Computed values

LDA run on Co7 In1 (Fm-3m, cubic) finished: C44 = 134.8 GPa, maximum local spin moment = 1.368 Bohr magnetons, polycrystalline Poisson's ratio ν (Hill average) = 0.322, polycrystalline longitudinal sound velocity = 5.939 km s⁻¹, aggregate shear-wave velocity V_S = 3.045 km s⁻¹, θ_D^el = 456.0 K
EAM (force field) run on Ni1 W2 (I4/mcm, tetragonal) finished: C44 = 159.2 GPa, polycrystalline Poisson's ratio ν (Hill average) = 0.278, polycrystalline longitudinal sound velocity = 5.484 km s⁻¹, aggregate shear-wave velocity V_S = 3.039 km s⁻¹, θ_D^el = 415.4 K
MACE-MPA-0 (machine-learned potential) run on Hf1 In1 Ir1 Rh1 (I-4m2, tetragonal) finished: C44 = 100.5 GPa, polycrystalline Poisson's ratio ν (Hill average) = 0.341, polycrystalline longitudinal sound velocity = 4.424 km s⁻¹, aggregate shear-wave velocity V_S = 2.171 km s⁻¹, θ_D^el = 282.4 K
MACE-MPA-0 (machine-learned potential) run on Hf3MoRu2 (P4/mmm) finished: C44 = 63.48 GPa, polycrystalline Poisson's ratio ν (Hill average) = 0.313, polycrystalline longitudinal sound velocity = 4.749 km s⁻¹, aggregate shear-wave velocity V_S = 2.478 km s⁻¹, θ_D^el = 317.5 K
PET-OMat-S (machine-learned potential) run on Ti5 W1 Zn2 (I4/mmm, tetragonal) finished: C44 = 65.83 GPa, polycrystalline Poisson's ratio ν (Hill average) = 0.377, polycrystalline longitudinal sound velocity = 4.719 km s⁻¹, aggregate shear-wave velocity V_S = 2.097 km s⁻¹, θ_D^el = 278.4 K
MACE-MPA-0 (machine-learned potential) run on ordered TlAgSe0.5Te0.5 (P-6m2, hexagonal) finished: C44 = 9.27 GPa, polycrystalline Poisson's ratio ν (Hill average) = 0.347, polycrystalline longitudinal sound velocity = 2.365 km s⁻¹, aggregate shear-wave velocity V_S = 1.143 km s⁻¹, θ_D^el = 123.4 K
PET-MAD-S 1.6 (machine-learned potential) run on Cu1 In1 Mg1 Sn1 (P3m1, trigonal) finished: C44 = 24.73 GPa, polycrystalline Poisson's ratio ν (Hill average) = 0.270, polycrystalline longitudinal sound velocity = 3.991 km s⁻¹, aggregate shear-wave velocity V_S = 2.242 km s⁻¹, θ_D^el = 265.5 K
PET-OMat-S (machine-learned potential) run on C1 La1 S1 Sc1 (R3m, rhombohedral) finished: C44 = 60.47 GPa, polycrystalline Poisson's ratio ν (Hill average) = 0.315, polycrystalline longitudinal sound velocity = 5.535 km s⁻¹, aggregate shear-wave velocity V_S = 2.879 km s⁻¹, θ_D^el = 358.1 K